When an isolated Al atom on H–Si(111) with one H bonded to every outermost Si atom is calculated with rev-vdW-DF2 (remark: the same calculation in r2SCAN+rVV10 missed its lab check on barriers; the adatom is only metastable, as it can react with the surface), the minimum activation energy for surface diffusion by hopping is 0.077 eV.
When the reaction Hf(NMe2)4 → C8H23HfN4* + H* (by C-H scission; Hf(NMe2)4 = tetrakis(dimethylamido)hafnium) at a full inhibitor layer of trimethoxy(phenyl)silane (bound by SiPh(OMe)3 → SiC9H13O3* + ½ H2; 1.3 per nm²) on bare (110) face of tungsten (1.48 nm² cell) is calculated with r2SCAN+rVV10, the interatomic distance between the reacting carbon and hydrogen atoms at the transition state is 1.52 Å, the interatomic distance between the reacting hydrogen and tungsten atoms at the transition state is 1.84 Å and the interatomic distance between the reacting carbon and tungsten atoms at the transition state is 2.31 Å.
When anatase TiO2 with 5 Zr for Ti in 8 formula units (one quasi-random cell, stress-free, space group P2, the ideal anatase cell's axes a ≤ b) is calculated with PBEsol (remark: not checked against measurements), the unit-cell edge length a is 3.907 Å, the unit-cell edge length b is 3.907 Å, the cell length c is 10.299 Å, the V per formula unit is 39.31 Å³ and the largest cell-angle deviation Δθ_max from 90° is 0.3 deg.
We ran HSE06 ΔSCF on r2SCAN+rVV10 geometries on a surface O atom (bonded to H and Al, and to B of the adsorbate; donating an H bond to O; 0.6 Å above the adsorbate-free surface's top heavy atom) beside intact adsorbed BBr3 on hydroxyl-covered (0001) face of alpha-Al2O3 bearing 15.3 bridged OH groups per square nanometre (coverage 0.73 per nm²) (remark: its lab check passed, but had no case like this; a bond of the surface opens) and found that its E_B(O 1s) (adsorbate-free surface E_vac = 0, calibrated to one experimental line) is 536.83 eV and its XPS chemical shift of O 1s from the substrate component is 2.67 eV.